Calculated properties

* LuY15O24 (C2): r2SCAN meta-GGA mean Lu Bader volume 12.5 Å^3, mean Y Bader volume 12.9 Å^3, mean O Bader volume 16.2 Å^3
* tetragonal beta-bismuth(III) oxide: r2SCAN meta-GGA mean Bi Bader volume 21.2 Å^3, mean O Bader volume 14.8 Å^3